Simulation summary

According to rev-vdW-DF2, the reaction MoCp2Cl2* → Mo(cyclo[CCHCHCHCH])CpCl2* + H* on Mo(110) precovered with 9.1 NH per nm² (in-plane cell area 1.75 nm²) (remark: the layer has a lower arrangement that the search missed; the layer rearranges into a higher form than its reference, and a lower one may exist; the barrier may be too low, as DFT didn't follow the whole path) has a C-H bond length in the transition state (breaking bond) of 1.36 Å, an absolute value of the transition-state imaginary frequency, frozen slab of 365 cm^-1, a net Bader charge on the adsorbate in the activated complex of -1.98 e and a zero-point energy correction to the forward activation energy of -0.17 eV.

At the harmonic transition-state theory on rev-vdW-DF2 level, the reaction Ir(C2H4)2(Cp)* + O* → Ir(C2H4)2* + cyclo[CH(O)CHCHCHCH]* on Ir(211) (remark: this method missed its lab check on barriers; an adsorbate's ring lies on the surface, and has nearly left its metal; the barrier may be far too high, as the path may not begin at the reactant's lowest pose; only an estimate, as no saddle converged) shows a log10 of the forward rate constant in site⁻¹ s⁻¹ at 200 °C and unit coverages of -11.7, a log10 of the forward rate constant in site⁻¹ s⁻¹ at 300 °C and unit coverages of -7.2 and a log10 of the forward rate constant in site⁻¹ s⁻¹ at 400 °C and unit coverages of -4.0.

At the DFT-r2SCAN level, ordered Pt-for-W substitution (1 per 16 W sites) in W (space group No. 229) (W15Pt (Pm-3m), neutral cell, [100] uniaxial tension with lateral and shear stresses relaxed) shows a volume change at 1% tensile strain of 0.4 %, a volume change at 2.5% tensile strain of 0.9 %, a volume change at 5% tensile strain of 1.8 %, a volume change at 7.5% tensile strain of 2.6 %, a volume change at 10% tensile strain of 3.2 % and a volume change at 12.5% tensile strain of 3.5 %.

At the r2SCAN-D4//ωB97X-D3(BJ) level, the gas-phase proton-transfer reaction Ta(CH3O)2Cl3 + CH3OH → Ta(CH3O)3Cl2 + HCl (remark: the same calculation in ωB97M-V missed its lab check on transition metals' reaction enthalpies) shows a molar reaction enthalpy ΔrH at T = 298 K of -3.8 kJ/mol.

At the DFT-HSE06 level, the N–Y complex (N_O–Y_Hf) in baddeleyite-type HfO2 (charge +3, spin 1/2, on the O site with 3 Hf at a mean 2.08 Å, about C1 symmetry, nucleus: O with 1 N at 1.34 Å, 2 Hf at 2.20 to 2.49 Å and 1 Y at 2.30 Å, 1.34 Å from the atom with the most spin) shows a ¹⁷O Fermi contact term of -18.1 MHz, an anisotropic part b of the ¹⁷O hyperfine interaction (A∥ = a_iso + 2b) of -30.0 MHz, a nuclear quadrupole coupling constant of ¹⁷O of -11.7 MHz, an asymmetry parameter η of 0.33, a site spin magnetisation (Voronoi-cell integration) of 0.159 electrons and a PAW-sphere s spin population of the atom of 0.003 electrons.

At the r2SCAN with half a core hole level, the mean spectrum of 8 random O atoms in a-InGaZnO (In:Ga:Zn = 2:1:3) (defect-free, melt-quenched sample 4, broadened by 1 eV, energy scale aligned to the experimental peak of ZnO) (remark: not checked against measurements; a learned potential made the glass) shows a σ_peak (O K-edge absorption, 1st of 3 peaks) of 0.89 Mb, a peak absorption cross section at the oxygen K edge (2nd peak out of 3) of 0.81 Mb and an O K-edge absorption cross section at the 3rd of 3 peaks of 0.98 Mb.

According to HSE06-D3//r2SCAN+rVV10, ZrCl4 on bare beta-Si3N4(10-10) (molecular adsorption, coverage 0.76 nm⁻²) (remark: not checked against measurements; the gap nearly closes, so it's sensitive to the cell and method; at best metastable, as a reacted form is lower in r2SCAN+rVV10) has an adsorption energy E_ads (negative = exothermic) of -1.04 eV.

According to RPBE ΔSCF on r2SCAN+rVV10 geometries, a C atom (in C11H10Co2O5; bonded to O and Co, and to Co of the surface) of the adsorbed product of the step CCTBA → CO* + C11H10Co2O5* (CCTBA dissociates at its Co-C bond) on pristine Co(0001) (adsorbed at a surface density of 1.19 × 10¹⁴ per cm²) (remark: not checked against measurements; the product may have lower forms) has a core-level C 1s binding-energy shift (relative to C bonded to O and Co in gaseous CCTBA, a mean over 6 such atoms, after adding the adsorbate-free surface's work function) of -2.61 eV.

At the HSE06 ΔSCF on r2SCAN+rVV10 geometries level, a Si atom (bonded to 2 H and 2 I) of intact adsorbed SiH2I2 on amorphous Al2O3 with 7.2 F per nm² (coverage 0.90 per nm²) (remark: its lab check passed, but had no case like this; one small patch, and a learned potential made the glass; the surface is metastable, as it has a lower form) shows a Si 2p3/2 binding energy (referenced to the vacuum level of the adsorbate-free surface, calibrated to one measured line) of 108.19 eV.

At the rev-vdW-DF2 level, ZrBr2 on the Al-terminated (110) surface of D0₂₃ ZrAl3 shows a shortest Zr–Al bond length between adsorbate and surface of 2.79 Å, a shortest Br–Al bond length between adsorbate and surface of 2.84 Å and a longest Zr-Br bond length in the adsorbate of 2.60 Å.

According to DFT-PBEsol, the band of the in-plane vibration of H bonded to three Ru (the lower in wavenumber of 2 such; one mode per cell) at the reacting site after the step BH3 → BH2* + H* on bare Ru(0001) surface (in-plane cell area of 1.0 nm²) (remark: not checked against measurements; the product may have lower forms) has an IR intensity per cell with the field normal to the surface of 0.0 km/mol.

At the rev-vdW-DF2 with spin-orbit coupling level, PtSSe on GaS with the S plane at the interface (S-Pt-Se upward), AbbA BaC stacking (stacking written from the bottom layer up, anion sites capitalized, lattice mismatch fully accommodated by strain) (remark: not checked against measurements) shows a valence band maximum with respect to the top-side vacuum level, at 0.25 of the Γ→K distance of -5.380 eV, a VBM weight on layer 1 from the bottom of 38 %, a VBM weight on layer 2 from the bottom of 62 %, a conduction band minimum at 0.76 of the way along Γ–K relative to the top vacuum level of -4.324 eV, a layer-resolved CBM weight (layer 1, numbered bottom to top) of 1 % and a layer-resolved CBM weight (layer 2, numbered bottom to top) of 99 %.

According to rev-vdW-DF2, the band of the Mo-Cl stretch of Cl bonded to Mo (mixed with the wag of NH2 bonded to Si; motion of the slab's own bonds; 2 modes per cell) at the reacting site after the step N-H* + MoO2Cl2 → N-MoO2Cl* + HCl on Si(100)-(2×1), with one NH2 and one H on each dimer, and every NH2 on the same side of the row (1.2 nm² cell) (remark: the product may have lower forms) has a harmonic band position averaged over modes with intensities as weights of 411 cm^-1.

According to r2SCAN+rVV10, the reaction Si-H + H2 → Si-H + H2 of one molecule with one Si-H bond in silicon-rich hydrogenated amorphous silicon nitride (SiN:H) with 13% H (modelled as Si52N56H16) (at one 1.48 Å bond picked for a low product, with the attacked Si bonded to 2 H and 2 N, and the leaving H to 1 Si, with the molecule beside it, before it reacts) (remark: the glass is a bond-switching model) has a Bader charge on the attacked Si atom of 2.90 e, an AIM charge on the departing hydrogen atom of -0.68 e, a QTAIM charge of the molecule's attacking H atom of -0.01 e and a partial charge (Bader) on the transferred H of 0.00 e.

According to ωB97X-D3(BJ), the gas-phase protolysis Hf(N(CH3)2)4 + (CH3)2NNH2 → Hf(CH3N(CH3)NH)(N(CH3)2)3 + HN(CH3)2 has a r(Hf–N) of the reacting bond in the first reactant of 2.05 Å, a Mayer's bond order for the reacting hafnium-nitrogen bond in the first-listed reactant of 1.04, a Hirshfeld charge q_Hf in reactant 1 of 0.70 e, a H–N bond length (reacting bond, second reactant) of 1.01 Å and a MBO(H–N) for the reacting bond in the second reactant of 0.99.

According to RPBE, P substituting for Al at the Σ5 (210)[001] symmetric tilt grain boundary in NiAl with the CsCl structure (0.73 nm² per solute atom) (remark: not checked against measurements) has a solute-induced change in the work of separation per solute atom in the Rice-Wang model, lowest-energy site on either fracture surface (negative = embrittling) of -1.01 eV.

At the optB86b-vdW on r2SCAN geometries level, vacancy-mediated Mn diffusion in IrAl (space group No. 221) (replacing iridium, with an iridium-site vacancy as its partner) (remark: not checked against measurements; may not be converged with the cell's size) shows a solute–vacancy binding enthalpy at 0 K (positive when the pair is bound) of -0.19 eV.

At the DFT-r2SCAN level, one Ar atom captured by the Ti monovacancy in Ti2AlC (space group No. 194) (Ar with 5 Ti and 7 Al neighbors, one Al leaving its site to form the antisite Al_Ti) (remark: rough, from a coarse k-mesh) shows a V_rel of 4.1 Å^3.

At the r2SCAN ΔSCF on HSE06 geometries level, an added N atom (bonded to 1 H at 1.03 Å and 3 O at 1.34 to 1.39 Å; 0.9 Å into the amorphous In3GaZn2O8 from the interface) at an O vacancy with added NH (charge +6; 0.6 Å into the amorphous In3GaZn2O8 from the interface) in a stack of a-Al2O3 on a-In3GaZn2O8 (remark: atoms' shifts narrowly missed their lab check; one small model of the interface; includes a wider rearrangement of the stack; an unsure alignment; atoms move off their sites; the passivant doesn't stay bonded at the defect) shows a N 1s BE vs. amorphous In3GaZn2O8 VBM (calibrated to one measured line) of 406.13 eV.

According to DFT-r2SCAN, Mg on Pd's site in Pd2Si (space group P-62m) (the lowest of the inequivalent sites, rich limits set by the pure elements or spontaneous vacancies, ignoring other compounds) (remark: not checked against measurements) has a dissolution energy of Mg from bulk Mg (Pd-rich) of 0.06 eV and a dissolution energy of Mg from bulk Mg (Si-rich) of -0.98 eV.

According to PBEsol on HSE06 geometries, Al on Si's site next to Cl on C's site in 4H-SiC (space group P63mc) (4H polytype, charge +1, spin 1/2, on the hexagonal site of C and the hexagonal site of Si, about Cs symmetry, nucleus: Si with 4 C at 1.89 to 1.91 Å and 1 Si at 2.64 Å, 2.64 Å from the atom with the most spin) (remark: rough, as it's sensitive to the k-mesh; the isotropic part lacks core polarization) has an A_iso(²⁹Si) of -1.03 MHz and an axial component b of the ²⁹Si hyperfine tensor (A∥ = a + 2b) of -1.42 MHz.

According to PBEsol (partly with r2SCAN force constants) + T-matrix and Boltzmann transport, the C interstitial in MgO (q = +4, defect density 1×10²⁰ cm⁻³, without phonon-carrier scattering) (remark: the same calculation in r2SCAN missed its lab check on dopants that give free carriers; the defect's scattering is probably a little low) has a drop in κ_lat at T = 300 K of 41 % and a 300 K thermal resistivity rise due to defects of 13 m K/kW.

According to HSE06 ΔSCF on r2SCAN geometries, Te on As's site next to a vacancy of Al in zinc-blende AlAs (space group F-43m) (charge -2, atom: Al with 3 As at 2.45 Å and 1 Te at 2.63 Å, 2.6 Å from the defect) (remark: such values missed their lab check, which had only other elements; one k-point can split like atoms by about 0.3 eV) has an EB(Al 2p) − EB(Al 2p, perfect crystal) of -0.41 eV.

According to harmonic transition-state theory on rev-vdW-DF2, the dissociation of adsorbed CH3I into adsorbed CH3 and I on the Co/Si-terminated CoSi2(110) surface (remark: this method missed its lab check on barriers) has a log10 kf(200 °C) in s⁻¹ of 3.7, a log10 kf(300 °C) in s⁻¹ of 5.2, a log10 kf(400 °C) in s⁻¹ of 6.3, a 300 °C reverse rate constant per site at unit coverages, log10(k/s⁻¹) of -4.6 and a log10 of the reactive uptake coefficient per gas-surface collision at T = 300 °C of -3.3.

At the DFT-PBEsol level, the band of the C-C stretch of CH3 bonded to C (mixed with the rock of CH3 bonded to C; the lower in wavenumber of 2 such; 4 modes per cell) at the reacting site after the step O-H* + Hf(NEt2)4 → O-Hf(NEt2)3* + HNEt2 on α-cristobalite SiO2(101) with a single-silanol density of 4.9 nm⁻² (in-plane cell area of 1.6 nm²) (remark: such values missed their lab check in r2SCAN+rVV10; the product may have lower forms) shows a harmonic band position averaged over modes with intensities as weights of 896 cm^-1.

At the r2SCAN+rVV10 level, an isolated H adatom on Ag(100) (remark: this method missed its lab check on barriers) shows a lowest hopping diffusion barrier of 0.062 eV.

At the LAK with a full core hole on r2SCAN geometries level, a random O atom in amorphous InGaZnO4 with a low mass density of 4.75 g cm⁻³ (pristine) (remark: such values missed their lab check; a learned potential made the glass) shows an onset energy E_onset of the O K absorption edge at 0.25 Mb (average of the 3 sites with a first coordination shell of 2 In, 1 Ga and 1 Zn, 1 eV broadening, calibrated against the measured ZnO peak) of 531.89 eV, an onset energy of oxygen K-shell absorption (0.25 Mb crossing, 1 eV spectral broadening, calibrated with the measured ZnO peak, average of the 4 atoms with bonds to 2 In and 1 Zn) of 530.84 eV, an onset energy of oxygen K-shell absorption (0.25 Mb crossing, 1 eV spectral broadening, calibrated with the measured ZnO peak, average of the 6 atoms with bonds to 1 In and 2 Ga) of 532.29 eV, an onset energy E_onset of the O K absorption edge at 0.25 Mb (average of the 14 sites with a first coordination shell of 1 In, 1 Ga and 1 Zn, 1 eV broadening, calibrated against the measured ZnO peak) of 531.64 eV, an onset energy E_onset of the O K absorption edge at 0.25 Mb (average of the 4 sites with a first coordination shell of 1 In, 1 Ga and 2 Zn, 1 eV broadening, calibrated against the measured ZnO peak) of 531.70 eV and an onset energy of oxygen K-shell absorption (0.25 Mb crossing, 1 eV spectral broadening, calibrated with the measured ZnO peak, average of the 4 atoms with bonds to 1 In and 2 Zn) of 531.28 eV.

According to PBEsol on HSE06 geometries, a Pd atom occupying a Ga lattice site in β-Ga2O3 (space group No. 12) (charge -1, spin 1, on the Ga site with 6 O at a mean 2.00 Å, about Cs symmetry, nucleus: Ga with 6 O at 1.95 to 2.10 Å, 3.1 Å from the atom with the most spin, mean of 2 alike) (remark: the isotropic part lacks core polarization) has a Fermi contact term for ⁶⁹Ga of -9.69 MHz and a ⁶⁹Ga anisotropic hyperfine parameter b (A∥ = a + 2b) of 0.26 MHz.

At the LAK on r2SCAN geometries level, a Zn atom (bonded to 4 O; 3.28 Å from the defect) at an O vacancy holding one H (charge +1; as H on metal; the missing O was bonded to 1 Ga and 2 Zn; nearest metals Ga at 1.7 Å, Zn at 1.9 Å, Zn at 3.3 Å, Zn at 3.3 Å and Ga at 3.3 Å) in a-GaZnO (Ga:Zn = 1:2) (remark: such values missed their lab check; a learned potential made the glass) shows a C_Q(⁶⁷Zn) of 17.9 MHz.

At the ωB97M-V//ωB97X-D3(BJ) level, the gas-phase ion-pair formation e⁻ + MoF5(hmds) → MoF5⁻ + hmds⁺ (rearranged) + e⁻ (hmds: bis(trimethylsilyl)amido) (remark: not checked against measurements) shows a 0 K thermochemical threshold energy of 4.53 eV.

At the DD-PBE0 on HSE06 geometries level, the C–Ga complex (C_N–Ga_Al) in AlN (charge +1, spin 1, about C1 symmetry, nucleus: Al with 3 N at 1.85 to 1.86 Å and 1 C at 2.09 Å, 2.09 Å from the atom with the most spin) shows a quadrupole coupling constant CQ(²⁷Al) of 14.2 MHz and a site spin magnetisation (Voronoi-cell integration) of 0.075 electrons.

According to HSE06 on r2SCAN+rVV10 geometries, Ba4Ti3O10 in the Ruddlesden-Popper structure ((001) thin film, biaxial strain ε = -2%, Fmm2 symmetry) (remark: not checked against measurements) has a calculated VBM–CBM gap of 3.33 eV.